Computed values

Crystal; Space group; System; Theory; Remark; Combined contribution of all carbon atoms to the net spin magnetisation [electrons]; Combined contribution of all oxygen atoms to the net spin magnetisation [electrons]; Combined contribution of all silicon atoms to the net spin magnetisation [electrons]
4H-SiC; P6₃mc; Si(C)–Oᵢ complex, polytype: 4H, defect charge: -1, total spin: 1/2, C site: hexagonal, approx. defect point group: Cs; r2SCAN on HSE06 geometries; this charge is never the stable one; 0.21; 0.14; 0.65